DFT results

formula & space group & case & method & remark & result \\
\hline
otherwise Cl-passivated Ge(001)-2×1 surface & - & reaction Ge2H6(g) → Ge2H5* + H* (dissociative adsorption) at the two atoms of one dimer (bare Ge and bare Ge), 2.56 nm² cell & RPBE//r2SCAN+rVV10 & not checked against measurements & adsorption energy before reaction, E(adsorbed) − E(separated) -0.12 eV; E$_{rxn}$ (product vs. separated reactants) -0.89 eV \\
hydroxylated monoclinic ZrO$_{2}$($\bar{1}$11), with 4.5 bridging OH per nm² & - & reaction O-AlMe(OiPr)* + H2O → O-Al(OH)(OiPr)* + CH4 (co-reactant's ligand exchange; following O-H* + AlMe2(OiPr) → O-AlMe(OiPr)* + CH4; the grafted Al is bonded to two O of the surface), 1.33 nm² cell & transition-state theory on r2SCAN+rVV10 & this method missed its lab check on barriers; a higher saddle may lie on the way; the barrier may be largely the molecule's release from another site & log10 reaction rate (s⁻¹ per free site, from the gas, 1 Torr, 300 °C) 1.2; log10 reaction rate (s⁻¹ per free site, from the gas, 1 Torr, 400 °C) 1.3; log10 k for the surface reaction of the adsorbed reactant (k in s⁻¹, 100 °C) -3.6; log10 k for the surface reaction of the adsorbed reactant (k in s⁻¹, 200 °C) -0.2; log10 k for the surface reaction of the adsorbed reactant (k in s⁻¹, 300 °C) 2.0; log10 k for the surface reaction of the adsorbed reactant (k in s⁻¹, 400 °C) 3.6 \\
monoclinic HfO2 & P21/c & Si on Hf's site next to Si on Hf's site, net spin 0 μB at charge 0 and 1 μB at charge -1 & r2SCAN meta-GGA & one charge is never the lowest (negative U); this method missed its lab check & (0/1−) defect level above the top of the valence band 4.06 eV; (0/1−) defect level below the bottom of the conduction band 0.52 eV \\
SiO$_{2}$(101) (α-cristobalite) terminated by 2.4 OH and 2.4 trimethylsilyloxy groups per nm² & - & band of the rock of CH3 bonded to Si (mixed with the motion of the slab's own bonds; the highest in wavenumber of 3 such; 4 modes per cell) at the reacting site before the step O-H* + HfCl4 → O-HfCl3* + HCl, 1.6 nm² cell & DFT (PBEsol) & such values missed their lab check in r2SCAN+rVV10; one of several forms of this termination; less sure, as it couples to atoms that were held & harmonic vibrational frequency (intensity-weighted average) 790 1/cm \\
amorphous In-Ga-Zn oxide (In:Ga:Zn = 5:1:6) & - & Zn atom (neighbours O at 1.92, 1.97, 1.97 and 2.04 Å; nearest metal Zn at 2.67 Å; 3.81 Å from the defect) at interstitial H (charge +1; as a hydroxyl; nearest metals Ga at 2.4 Å, In at 2.6 Å, Zn at 2.9 Å, In at 3.1 Å and In at 3.2 Å) & r2SCAN ΔSCF & not checked against measurements; a learned potential made the glass; without the cell's charged background, about 0.2 eV higher per unit of positive charge & core-electron binding energy shift ΔCEBE of Zn 2p from the Zn mean in the defect-free film 0.07 eV \\
β-Si3N4(0001) with 6.0 NH2 and 6.0 NH per nm² & - & etch step (*N)2(*NH)SiF + HF(g) + H2O(g) → (*N)2SiF2···*NH2 + H2O(g) (HF adding across the Si-N back bond (to *NH), with H2O as the proton's relay; biaxially strained by +4%), 1.62 nm² cell & r2SCAN+rVV10 & - & ZPE correction to the coadsorption energy of both molecules before reaction 0.16 eV \\
Zr at the Σ13 (431)[-111] symmetric tilt grain boundary in fcc Cu & - & one solute atom per 0.98 nm² & r2SCAN meta-GGA & only its sign was checked against measurements & solute-induced change in the work of separation per solute atom in the Rice-Wang model, solute staying where cleavage leaves it (negative = embrittling) 0.90 eV; solute-induced change in work of separation, without solute migration to a more stable surface site 0.15 J/m² \\
a Ga vacancy with added H near the interface of amorphous HfO2 on amorphous InGaZnO4 & - & 1.0 Å into the amorphous InGaZnO4 from interface 1 & HSE06 hybrid DFT & one site in one model; its depth differs with its charge; this method missed its lab check & isotropic 17O hyperfine parameter at the most spin-polarized atom in charge state +1 -45.9 MHz \\
GaInO$_{4}$Zn & P2/m, no. 10 & complex of a Hf atom occupying an In lattice site and the O self-interstitial, with its cations ordered, on the In site with 6 O neighbours at a mean 2.19 Å, net spin 1 μB at charge +2 and 0 μB at charge +1 & HISS & such values missed their lab check & vertical emission energy for recombination of a conduction band electron with the defect in charge state +2 1.36 eV; vertical optical ionization energy, hole to the valence band, initial charge state +2 2.69 eV \\
reaction CO* → C* + O* on Al-terminated γ-TiAl(110) precovered with 17.5 Al per nm² & - & 1.37 nm² cell & RPBE//rev-vdW-DF2 & not checked against measurements & reaction energy with each species adsorbed separately -1.71 eV \\
amorphous Ga-Zn oxide (Ga:Zn = 5:1) & - & O atom (bonded to 2 Ga and 1 Zn; 1.75 Å from the defect) at interstitial H (charge -1; as a hydroxyl; nearest metals Ga at 2.3 Å, Ga at 2.6 Å, Ga at 2.7 Å, Zn at 3.0 Å and Ga at 3.2 Å) & LAK on r2SCAN geometries & such values missed their lab check; a learned potential made the glass; metals trap two of the electrons; includes a lasting rearrangement of the glass & NQCC C_Q for ¹⁷O -4.14 MHz \\
amorphous HfO$_{2}$ on single-layer WSe$_{2}$ & - & Hf atom (bonded to 5 O at 2.00 to 2.11 Å; 2.0 Å from the defect's centre; 6.2 Å into the amorphous HfO2 from the interface) at an O vacancy (charge 0; 6.4 Å into the amorphous HfO2 from the interface) in a stack & PBEsol ΔSCF on HSE06+D3(BJ) geometries & atoms' shifts narrowly missed their lab check; one small model of the interface; the frozen core made Hf's shifts 21% too large in test molecules & Hf 4f BE shift (reference: mean peak position inside the amorphous HfO$_{2}$, defect absent) -0.58 eV; ΔE$_{init}$(Hf 4f) relative to the mean binding energy inside defect-free a-HfO$_{2}$ -0.27 eV; Hf 4f final-state shift, referenced to the mean peak position in the interior of the pristine amorphous HfO$_{2}$ -0.31 eV \\
single Au atom adsorbed at an A-type, square-microfaceted step of Zn(0001) & - & - & r2SCAN+rVV10 & this method missed its lab check on metal adatoms & ΔE$_{ads}$ at the bottom of the step, from the free atom (negative for exothermic adsorption) -3.891 eV \\
aqueous-phase Si–N bond cleavage by H2O, aided by H$_{3}$PO$_{4}$, in the SiO_xN_y model cluster Si(OSiH$_{3}$)(NH$_{2}$)$_{2}$-NHSiH$_{3}$ & - & 3 further explicit waters, etchant at 1 mol/L, associative path & ωB97M-V/C-PCM//B3LYP-D4 & this method missed its lab check; probably overstates the barrier, as another protonated group would leave first; another of the molecules may react from a side branch more easily; ωB97M-V's Si-N barriers are far below those from measured etch rates & largest free energy barrier at 25 °C measured from the reactants or any preceding minimum 67.9 kJ/mol; log10 of the per-bond transition state theory rate in s⁻¹ at 25 °C in 1 M etchant 0.9 \\
alpha-Al$_{2}$O$_{3}$ & R$\bar{3}$c, no. 167 & Cd atom occupying an Al lattice site, charge 0, spin 1/2, about C1 symmetry, nucleus: O with 3 Al at 1.82 to 1.95 Å and 1 Cd at 2.23 Å, 2.67 Å from the atom with the most spin & r2SCAN on HSE06 geometries & the sign means little, as η is near 1 & ¹⁷O quadrupole coupling constant 1.62 MHz \\
a-In-Zn-O (cation ratio In:Zn = 1:5) & - & O atom (bonded to 2 In and 3 Zn at 2.05 to 2.44 Å), defect-free, quenched sample 5 & LAK on r2SCAN geometries & such values missed their lab check; a learned potential made the glass & NQCC C_Q for ¹⁷O -1.26 MHz \\